Computed values

Calculations on Ir substituting for Al at the Σ5 (310)[001] symmetric tilt grain boundary in CsCl-type IrAl (substituting on the most open Al site, one antisite atom per 0.85 nm²) with DFT (r2SCAN) (remark: not checked against measurements) yield a segregation energy from substitutional solution in the IrAl bulk (negative when the solute is bound) of -1.76 eV.